{"compound": "IrTiSr", "space_group": "P4/nmm", "system": "(1 0 0) slab, 10.7 Å film", "method": "SCAN+rVV10", "work function [eV]": 3.22}